Calculated properties

- Ni2Ge (Pnma): GGA-PBE maximum first-shell Ni–neighbour separation r_max 2.818 angstrom
- orthorhombic intermetallic RuCoNi3Al5 (No. 38), +1.5% uniaxial strain along [010]: GGA-PBE maximum first-shell Ni–neighbour separation r_max 2.953 angstrom, mean lateral strain ε_lat -0.369 %